Simulation summary

C (space group Fd-3m), Ge–O defect pair (Ge_{C}–O_{C}), charge +1, spin 1/2, about Cs symmetry, nucleus: C with 3 C at 1.48 to 1.50 Å, with the most spin by r²SCAN on HSE06 geometries (remark: in a test radical the isotropic part was over 25% off the all-electron value) -> isotropic ¹³C hyperfine coupling a 187 MHz, axial ¹³C hyperfine coupling b (A∥ = a + 2b) 79.6 MHz